DFT results

1. AgNi (space group R-3m): MS2 (remark: doubtful) DOS near E_F (about ±0.2 eV) 1.001 states/eV per atom
2. NbVO4 (space group I-4m2), +1% equibiaxial strain in (001), other strain components zero: PBE DOS near E_F (about ±0.2 eV) 0.584 states/eV per atom, near-E_F spin polarization 90.49 %, largest single-site spin moment (m_max) 1.664 μ_B
3. alpha-VSr2O4 (space group I4/mmm): r2SCAN DOS near E_F (about ±0.2 eV) 0.285 states/eV per atom, near-E_F spin polarization 94.70 %, largest single-site spin moment (m_max) 0.784 μ_B
4. Al2In2N3Sb (space group P3m1): r2SCAN+D3(BJ) DOS near E_F (about ±0.2 eV) 0.123 states/eV per atom
5. δ-TiN: r2SCAN DOS near E_F (about ±0.2 eV) 0.414 states/eV per atom, average v_F 7.205 10⁵ m/s
6. Al3AgCo2 (space group Cm), pressure: 1.5 GPa: PBE DOS near E_F (about ±0.2 eV) 0.539 states/eV per atom
7. HgKCl3 (space group Pm-3m): vdW-DF-cx DOS near E_F (about ±0.2 eV) 0.046 states/eV per atom, shear modulus (VRH average) 13.25 GPa, isotropic Young's modulus in the Voigt–Reuss–Hill (VRH) scheme 36.14 GPa, elastic constant C11 80.61 GPa, elastic constant C12 26.05 GPa, elastic constant C44 7.79 GPa
8. ZrTe2, 2D sheet: LDA DOS near E_F (about ±0.2 eV) 0.313 states/eV per atom
9. ReCrS6 (space group P4/m), pressure: 20 GPa: r2SCAN DOS near E_F (about ±0.2 eV) 0.371 states/eV per atom
10. Au8S (space group Immm): PBEsol DOS near E_F (about ±0.2 eV) 0.333 states/eV per atom
11. ZnMnO2 (space group P3m1), ε = +1.6% along [1-100], all other strain components zero: PBEsol (remark: not the ground state) DOS near E_F (about ±0.2 eV) 0.104 states/eV per atom, near-E_F spin polarization 77.72 %, largest single-site spin moment (m_max) 4.361 μ_B, strain-induced change in total energy 1.594 meV/atom, applied uniaxial stress (σ > 0 for tension) 2.738 GPa
12. Pt2Ni2GeSi3 (space group Pm), -0.8% biaxial strain in the (010) plane: PBE DOS near E_F (about ±0.2 eV) 0.269 states/eV per atom
13. Ag2AuSb2 (space group Aea2): r2SCAN DOS near E_F (about ±0.2 eV) 0.269 states/eV per atom
14. VZrN2 (space group P-3m1): RPBE DOS near E_F (about ±0.2 eV) 0.468 states/eV per atom, average v_F 3.121 10⁵ m/s, near-E_F spin polarization 41.58 %, largest single-site spin moment (m_max) 1.207 μ_B
15. Fe3TiN (space group Pm-3m): optB88-vdW DOS near E_F (about ±0.2 eV) 0.742 states/eV per atom, near-E_F spin polarization 35.77 %, largest single-site spin moment (m_max) 0.661 μ_B
16. AgIn2 (space group I4/mmm), at 1 GPa: LDA DOS near E_F (about ±0.2 eV) 0.384 states/eV per atom, average v_F 12.14 10⁵ m/s
17. α-Sn (space group Fd-3m): SCAN DOS near E_F (about ±0.2 eV) 0.074 states/eV per atom
18. AgAu (space group P63/mmc): PBE DOS near E_F (about ±0.2 eV) 0.273 states/eV per atom
19. RuZrN2 (space group P4/mmm), cell parameters taken from ZrCrN2: PBEsol DOS near E_F (about ±0.2 eV) 0.730 states/eV per atom, average v_F 3.298 10⁵ m/s, near-E_F spin polarization -21.40 %, shear modulus (VRH average) 88.95 GPa, isotropic Young's modulus in the Voigt–Reuss–Hill (VRH) scheme 244.2 GPa, elastic constant C11 449.9 GPa
20. Cu3Pd3Sb2 (space group Pmm2): LDA DOS near E_F (about ±0.2 eV) 0.380 states/eV per atom
21. CsCl-type PdCa: PBE+SOC DOS near E_F (about ±0.2 eV) 0.388 states/eV per atom
22. GaAs (space group P63/mmc): LDA DOS near E_F (about ±0.2 eV) 0.403 states/eV per atom, average v_F 9.193 10⁵ m/s, ΔE relative to the WZ phase 302.5 meV/atom
23. NbZrSiGe (space group Pmm2), pressure: 12 GPa: PBEsol DOS near E_F (about ±0.2 eV) 0.449 states/eV per atom
24. MgZrRuZn (space group F-43m): LDA DOS near E_F (about ±0.2 eV) 0.671 states/eV per atom, average v_F 4.171 10⁵ m/s
25. TaWS4 (space group Cm): LDA (VWN) DOS near E_F (about ±0.2 eV) 0.424 states/eV per atom
26. NiIrSi (space group F-43m): r2SCAN DOS near E_F (about ±0.2 eV) 0.763 states/eV per atom, average v_F 3.794 10⁵ m/s
27. VTiO4 (space group Cmmm), ε = +4.5% along [001], all other strain components zero: optB88-vdW DOS near E_F (about ±0.2 eV) 0.648 states/eV per atom, near-E_F spin polarization 99.99 %, largest single-site spin moment (m_max) 0.991 μ_B
28. NiPtTe2 (space group P-3m1), uniaxial strain ε = +1.5% along [1-100]: LDA DOS near E_F (about ±0.2 eV) 0.642 states/eV per atom
29. V2GdNdO6 (space group P4/mmm): PBE DOS near E_F (about ±0.2 eV) 1.340 states/eV per atom, largest single-site spin moment (m_max) 6.710 μ_B
30. Al2CoFeAs2 (space group R-3m), (11-20)-plane biaxial strain: -2%: PBE DOS near E_F (about ±0.2 eV) 0.642 states/eV per atom, near-E_F spin polarization -24.03 %, largest single-site spin moment (m_max) 0.297 μ_B, strain-induced change in total energy 8.450 meV/atom, avg. in-plane stress (+ = tension) -4.476 GPa
31. ZnGeN2 (space group P-6m2): LDA (VWN) DOS near E_F (about ±0.2 eV) 0.336 states/eV per atom
32. VMnN2Br2 (space group P-6m2): rev-vdW-DF2 DOS near E_F (about ±0.2 eV) 0.489 states/eV per atom, near-E_F spin polarization 32.96 %, largest single-site spin moment (m_max) 4.193 μ_B